formula & space group & system & theory & remark & result \\
\hline
reactant complex of the gas-phase abstraction Rh(Me-amd)(CO)2 + O → Rh(CH3NC(CH3)NCH2)(CO)2 + OH & - & triplet; Me-amd: N,N'-dimethylacetamidinate & ωB97M-V//ωB97X-D3(BJ) & not checked against measurements & enthalpy change from the free reactants at 298 K -100.1 kJ/mol \\
amorphous In-Zn-O with In:Zn = 1:5 & - & O atom (bonded to 4 Zn at 1.89 to 2.02 Å), defect-free, quenched sample 3 & DFT (r2SCAN) & such values missed their lab check; a learned potential made the glass & nuclear quadrupole coupling constant C_Q of ¹⁷O 1.44 MHz; asymmetry parameter of the nuclear quadrupole interaction 0.86 \\
amorphous InGaZnO4 with 6.9 OH per nm² & - & band of the Si-Cl stretch of Cl bonded to Si (mixed with the Si-Si stretch of Si bonded to three Cl and Si; the higher in wavenumber of 2 such; one mode per cell) at the reacting site after the step O-Si(SiCl3)Cl2* + H2O → O-Si(SiCl3)Cl(OH)* + HCl (earlier: Si2Cl6 binds at O-H and loses Cl as HCl; SiCl3 = trichlorosilyl), 1.2 nm² cell & DFT-PBEsol & not checked against measurements; one small patch, and a learned potential made the glass; another conformer than in r2SCAN+rVV10; the product may have lower forms; rough, from few k-points & in-plane IR intensity per cell (x + y) 68 km/mol \\
Ir(111) with no preadsorbed species & - & band of the antisymmetric deformation of CH3 bonded to N (the lower in wavenumber of 2 such; one mode per cell) at the reacting site before the step NMe2* + H* → HNMe2 (earlier: HNMe2 dissociates at a bond to H), 1.0 nm² cell & rev-vdW-DF2 & not checked against measurements & infrared intensity per cell for polarization perpendicular to the surface 0.0 km/mol \\
scission of the Ge-H bond of GeH$_3$-H by HF with H$_3$O⁺ in water & - & 3 further explicit waters, etchant at 1 mol/L, its parts already together, direct path with no adduct & DLPNO-CCSD(T)/CBS//B3LYP-D4 plus ωB97M-V/SMD solvation & this method missed its lab check & free energy of the pre-reaction complex with respect to the isolated reactants at 25 °C 29.1 kJ/mol; free energy change at 25 °C from the separate reactants to the transition state for Ge-F bond making, Ge-H bond breaking and 3 H transfers 147.5 kJ/mol; ΔG(separated reactants → product complex) at 25 °C 9.4 kJ/mol \\
amorphous indium gallium zinc oxide with an atomic ratio of In:Ga:Zn = 1:2:1 & - & O atom (bonded to 2 In and 2 Zn; 3.41 Å from the defect) at an O vacancy (charge 0; the missing O was bonded to 2 Ga and 1 Zn; nearest metals Zn at 1.6 Å, Ga at 1.7 Å, Ga at 2.3 Å, Ga at 2.8 Å and Zn at 3.7 Å) & HSE06 on r²SCAN geometries & such values missed their lab check; a learned potential made the glass & nuclear quadrupole coupling constant C_Q of ¹⁷O 3.04 MHz \\
bare zinc-blende ZnS(110) & - & Cl atom (bonded to Si, and to Zn of the surface) of intact adsorbed SiMe3Cl, coverage 0.82 per nm² & r²SCAN ΔSCF on r²SCAN+rVV10 geometries & its lab check passed, but had no case like this & Cl 2p3/2 binding energy (referenced to the vacuum level of the adsorbate-free surface, calibrated to one measured line) 205.26 eV \\
α-Al2O3 & R-3c & Zn on Al's site next to interstitial Cu, in its lowest form at each charge & hybrid DFT (HSE06) & not checked against measurements & relaxation volume in charge state 0 16.0 Å3; slope of the defect formation energy versus biaxial strain in the (001) plane (tensile positive) for charge state 0 -371 meV/%; strain derivative of the defect formation energy under uniaxial tension along [100], charge state 0 -130 meV/% \\
amorphous SiO$_2$ surface with a coverage of 4.1 OH/nm² & - & etch step (*O)SiF3 + HF(g) + iPrOH(g) → *OH + CH3(CH(CH3)(OH))(g) + SiF4(g) (HF breaking the last Si-O back bond, with iPrOH as the proton's relay; once the site has reacted with 2 HF), at the Si that starts bonded to F at 1.56, F at 1.57, F at 1.57 and O at 1.60 Å, whose 1.60 Å bond breaks, 1.45 nm² cell & HSE06-D3(BJ)//r²SCAN+rVV10 with a ωB97M-V cluster correction & not checked against measurements; one patch of a glass that a learned potential made; one site of one small amorphous model; the surface is metastable, as it has a lower form & E(slab with both reactants co-adsorbed) − E(slab) − ΣE(isolated molecules) -1.28 eV; ΣE(isolated products) − ΣE(isolated reactants) -0.16 eV; E(adsorbed products) − E(separated reactants) -0.75 eV; E(both gaseous products desorbed) − E(both adsorbed) 0.59 eV \\
2H-AlN & - & defect pair of a calcium substitutional on aluminum and a nitrogen monovacancy, net spin 0 μB at charge +2 and 1 μB at charge +1 & hybrid DFT (HSE06) & - & ε(+2/+1) − E$_v$ 1.48 eV; E$_c$ − ε(+2/+1) 4.12 eV \\
diamond cubic Si & Fd$\bar{3}$m & defect pair of a tellurium substitutional and a tellurium substitutional, in its lowest form at each charge & hybrid DFT (HSE06) & - & ε(+2/+1) − E$_v$ 0.81 eV; pressure coefficient of the (+2/+1) charge transition level with respect to the valence band edge -11 meV/GPa; linear pressure coefficient of E$_{CBM}$ − ε(+2/+1) -7 meV/GPa \\
rs-Al$_{0.67}$Sc$_{0.33}$N with 4.17 cation% Mg and 4.17 cation% Ti & - & stress-free, one quasi-random Al28Sc16Ti2Mg2N48 cell & DFT (r2SCAN) & the same calculation in HSE06 missed its lab check & calculated electronic band gap (counting any defect levels) 1.4 eV \\
a regular O atom near the interface of SiO2 on the polar faces of 4H-SiC & - & 0.9 Å into the amorphous SiO2 from interface 1, the Si face, (0001), of 4H-SiC against SiO2, total charge +1, reaction: H in a bond of the channel → H on the interface's O & r²SCAN + harmonic transition-state theory & one path at one site in one model; the reactants have a lower arrangement; only H's modes are counted; no tunnelling; not checked against measurements & forward kinetic isotope effect, k$_H$/k$_D$, at 125 °C 2.9; forward kinetic isotope effect, k$_H$/k$_D$, at 400 °C 2.0 \\
gaseous BO(OH) & - & name: hydroxooxoboron & binary-encounter-Bethe (BEB) theory on G0W0 levels//ωB97X-D3(BJ) & not checked against measurements & peak position of the electron-impact ionization cross section 94 eV \\
Si vacancy near the interface of Al$_2$O$_3$ on the (0001) face of 4H-SiC & - & 0.8 Å into the 4H-SiC from interface 1, the Si face, (0001), of 4H-SiC against Al2O3, at a site bonded to 3 C + 1 O & DFT (r2SCAN) & one site in one model; the defect moves or rebonds away from this site; includes a wider rearrangement of the stack; not converged with the cell's size; a broken-symmetry spin state; the same calculation in HSE06 missed its lab check & effective correlation energy U (negative for negative-U behavior), charge state -2 -0.93 eV \\
MgO & Fm$\bar{3}$m & nickel substitutional on magnesium, charge +2, atom: Mg with 6 O at 2.04 to 2.35 Å, 4.3 Å from the defect & HSE06 ΔSCF on r²SCAN geometries & such values missed their lab check, which had only other elements; the frozen core may make Mg's shifts 10 to 20% too large & ΔE$_B$(Mg 2p) relative to the perfect crystal 0.80 eV \\
reaction Ru(CO)4* → Ru(CO)3* + CO* on Ru/Si-terminated CsCl-type RuSi(110) precovered with 4.1 CO per nm² & - & 0.97 nm² cell & harmonic transition-state theory on r²SCAN+rVV10//rev-vdW-DF2 & the same calculation in rev-vdW-DF2 missed its lab check on clean surfaces' barriers; the barrier may be too high, as the path starts above the reactants' lowest state; the saddle has no imaginary mode on a rigid slab; may be too fast, as any rise to the separated fragments isn't counted & log10 of the probability of reaction per impinging gas molecule at 300 °C, provided the layer does not block it 0.0 \\
regular Si-Si bond with added 2 H near the interface of SiO2 on relaxed Si0.25Ge0.75(001) & - & 0.7 Å into the Si0.25Ge0.75 from interface 2 & hybrid DFT (HSE06) & one site in one model; the passivant doesn't stay bonded at the defect & total spin moment in charge state +2 0.00 μ_B \\
hydrogen-terminated germanium (111) with one Ge-H bond per top-layer atom & - & etch step (*Ge)GeH3 → *GeH + GeH2(g) (GeH2 leaving), 1.25 nm² cell & r²SCAN+rVV10 & - & newly formed Ge–H bond distance in the product state 1.54 Å \\
monoclinic HfO2 & P21/c & W on Hf's site next to Zr on Hf's site, charge +1, spin 1/2, about C1 symmetry, nucleus: Hf with 7 O at 2.03 to 2.24 Å, 3.3 Å from the atom with the most spin & hybrid DFT (HSE06) & - & Voronoi spin population of the atom 0.001 electrons \\
dissociation of adsorbed HCOOH into adsorbed CHOH and O on C$_6$H$_6$-precovered Mo(321) (1.2 C$_6$H$_6$ per nm²) & - & 1.67 nm² cell & r²SCAN+rVV10//rev-vdW-DF2 & the same calculation in rev-vdW-DF2 missed its lab check on clean surfaces' barriers & transition-state energy relative to the adsorbed reactant 0.53 eV; reverse barrier height, E$_b$,rev, from products at infinite separation on the surface 1.72 eV \\
monoclinic ZrO$_2$ & - & defect pair of a nitrogen substitutional on oxygen and a tantalum substitutional on zirconium, charge +1, spin 1/2, on the O site with 3 Zr at a mean 2.09 Å, about C1 symmetry, nucleus: O with 3 Zr at 2.06 to 2.15 Å, 2.82 Å from the atom with the most spin & hybrid DFT (HSE06) & this charge is never the stable one & l = 1 component of the spin population in the atom's PAW sphere 0.018 electrons \\
MoN & Pnma & C trapped at a vacancy of N & RPBE on rescaled r²SCAN geometries & not checked against measurements & base-10 logarithm of the number of vacancies per host atom needed to bind half of the carbon atoms at 100 °C -54.5; base-10 logarithm of the number of vacancies per host atom needed to bind half of the carbon atoms at 400 °C -30.1; base-10 logarithm of the number of vacancies per host atom needed to bind half of the carbon atoms at 800 °C -18.8 \\
reaction H2* + Cl* → HCl* + H* on Si-terminated Mo3Si(110) precovered with 8.9 Cl per nm² & - & 1.35 nm² cell & harmonic transition-state theory on RPBE//rev-vdW-DF2 & the layer rearranges into a higher form than its reference, and a lower one may exist; the barrier may be too low, as DFT didn't follow the whole path & log10 k$_{fwd}$ (s⁻¹ per site, unit coverages) at 200 °C -2.9; log10 k$_{fwd}$ (s⁻¹ per site, unit coverages) at 300 °C -0.8; log10 k$_{fwd}$ (s⁻¹ per site, unit coverages) at 400 °C 0.7; log10 of the reverse rate constant in s⁻¹ at 300 °C, per site at unit coverages -8.5 \\
2H-WSe$_2$ & - & nitrogen substitutional on selenium, net spin 1 μB at charge 0 and 0 μB at charge -1 & HISS & this method missed its lab check & ε(0/-1) − E$_v$ 0.31 eV; E$_c$ − ε(0/-1) 1.22 eV \\
near-interface Si dangling bond with three O back-bonds at SiO$_2$/Si-strained Si$_{0.75}$Ge$_{0.25}$(110) & - & 4.3 Å into the amorphous SiO2 from interface 2, total charge 0, reaction: Si-H + HCl → Si-Cl + H2 & HISS + transition-state theory with a kT/h prefactor & one path at one site in one model; an end point may not be fully relaxed; the reactants have a lower arrangement; not checked against measurements & lg(k$_f$/s⁻¹), ZPE-corrected, at 125 °C -0.8; lg(k$_f$/s⁻¹), ZPE-corrected, at 400 °C 5.0 \\
amorphous indium gallium zinc oxide with an atomic ratio of In:Ga:Zn = 3:1:2 & - & O atom (of a hydroxyl; neighbours Zn at 1.99 Å (which has 4 O), In at 2.16 Å (6 O), Ga at 2.30 Å (5 O); H at 0.973 Å; 0.97 Å from the defect) at interstitial H (charge +1; as a hydroxyl; nearest metals Zn at 2.5 Å, In at 2.7 Å, Ga at 2.8 Å, Ga at 3.0 Å and In at 3.1 Å), 1 eV broadening, energy scale calibrated to ZnO's measured peak & r²SCAN with a full core hole & such values missed their lab check; a learned potential made the glass; the structure isn't a minimum in HSE06 & oxygen K-edge photoabsorption onset (defined by σ reaching 0.25 Mb) 533.88 eV; centre of gravity of the oxygen K-edge X-ray absorption spectrum over 528–548 eV 539.20 eV; position of the only O K-edge absorption peak 536.7 eV \\
amorphous Ga-Zn oxide (Ga:Zn = 1:2) & - & O atom (bonded to 1 Ga and 3 Zn at 1.87 to 2.45 Å), defect-free, quenched sample 5 & HSE06 on r²SCAN geometries & such values missed their lab check; a learned potential made the glass & nuclear quadrupole coupling constant C_Q of ¹⁷O 3.11 MHz \\
(0001) surface of β-Si$_3$N$_4$ terminated by F (6.0 nm⁻²) and NH (6.0 nm⁻²) & - & etch step (*N)2(*NH)SiF + H2O(g) → (*N)(*NH)SiF(OH) + *NH (H2O breaking the Si-N back bond (to *N)), 1.50 nm² cell & HSE06-D3(BJ)//r²SCAN+rVV10 & one edge is a state of the slab's back & calculated thin-slab bandgap (before the etch step, surface states included) 5.01 eV; E$_{HOMO}$ − E$_{vac}$ of the slab before reaction -6.91 eV; slab LUMO energy vs. vacuum before the reaction step -1.90 eV; calculated thin-slab energy gap with the products still on the surface, taking surface states into account 5.02 eV \\
amorphous In-Ga oxide (In:Ga = 1:2) & - & O atom (bonded to 3 In and 1 Ga; 3.69 Å from the defect) at interstitial H (charge -1; as H on metal; nearest metals In at 1.7 Å, In at 2.3 Å, Ga at 3.0 Å, In at 3.1 Å and Ga at 3.1 Å) & LAK on r²SCAN geometries & such values missed their lab check; a learned potential made the glass; usually not the lowest form at this charge & nuclear quadrupole coupling constant C_Q of ¹⁷O -2.33 MHz \\
rutile SnO$_2$ & P4$_2$/mnm & defect pair of a gallium substitutional on tin and a nitrogen substitutional on oxygen, charge +4, C1 symmetry, local vibrational mode: the 3rd highest of 4 found about its light atoms & RPBE at r²SCAN's lattice & its lab check passed, but had no case like this; may lie within the host's longitudinal optical band & mode frequency (harmonic) 799 1/cm \\
cubic GaP & - & palladium substitutional on gallium, charge 0, spin 3/2, about Td symmetry, nucleus: Ga with 4 P at 2.36 Å, 6.67 Å from the atom with the most spin, mean of 12 alike & DD-PBE0 on HSE06 geometries & the ground state is unsure & Voronoi spin population of the atom 0.000 electrons \\